DFT results

Na2GeBr3Cl2I (Cm, no. 8)
functional: HSE06
electron band mass: 0.53 m₀

Sn3Ge2SiN8 (R3m)
functional: HSE06
electron band mass: 0.24 m₀

Ca2MnSbO6 (C2/m, no. 12), [001]–[010] shear strain: +3.6%
functional: r2SCAN+rVV10
remark: not the ground state
electron band mass: 1.19 m₀

MgP2 (Cmce)
functional: TM
electron band mass: 0.20 m₀

Ba2Si3O8 (dibarium trisilicate) (P2_1, no. 4), -0.75% biaxial strain parallel to (001)
functional: PBEsol+D3(BJ)
electron band mass: 0.44 m₀

Cs2NiF4 (I4/mmm, no. 139)
functional: r2SCAN+rVV10
electron band mass: 7.80 m₀

MgGa2Se2S2 (C2, no. 5)
functional: r²SCAN
electron band mass: 0.21 m₀

BAl6P2As5 (Imm2, no. 44), -0.5% biaxial strain parallel to (001)
functional: GGA-PBEsol
electron band mass: 0.36 m₀

BaAl2In2O7 (P6_3/m, no. 176), at p = 4.5 GPa
functional: AM05
electron band mass: 0.37 m₀

In3GaS4 (Cm), -1% biaxial strain in the (100) plane
functional: rev-vdW-DF2
electron band mass: 0.15 m₀

Zn3Hg2S4Se (I-4m2)
functional: LDA
electron band mass: 0.09 m₀

BaSrPCl (R3m, no. 160)
functional: TM
electron band mass: 0.47 m₀

InSiTe3, two-dimensional crystal, in-plane strain: +3%, biaxial
functional: HSEsol
remark: doubtful
electron band mass: 0.13 m₀

Ca4BiS2Cl (I4/mmm)
functional: r²SCAN
remark: doubtful
electron band mass: 0.43 m₀

C8H6Te2 (P2_1/c, no. 14)
functional: rVV10
remark: doubtful
electron band mass: 1.93 m₀

BaNiO2 (Cmcm)
functional: AK13
electron band mass: 2.00 m₀

InAsS3Se (P1), on the lattice of InPS3Se
functional: r²SCAN
electron band mass: 0.72 m₀

Na2Li4Ac2BiSb3 (Cm, no. 8)
functional: r²SCAN
remark: doubtful
electron band mass: 0.41 m₀

C6H3F3 (C2/c, no. 15), at p = 6 GPa
functional: rVV10
electron band mass: 2.78 m₀

LaKF4 (P4/mmm, no. 123)
functional: r²SCAN
remark: doubtful
electron band mass: 4.39 m₀

Y2STeH2 (P-3m1, no. 164)
functional: MS1
remark: doubtful
electron band mass: 0.33 m₀

C11H7N (P21), +0.75% biaxial strain in the (001) plane
functional: rVV10
remark: doubtful: the cell isn't fully relaxed
electron band mass: 3.02 m₀

Sc3GaAl2N6 (Cm, no. 8), -0.8% uniaxial strain parallel to [001]
functional: GGA-PBEsol
electron band mass: 0.72 m₀

monoclinic zirconia, [010]–[100] shear strain: +3%
functional: r²SCAN
electron band mass: 1.57 m₀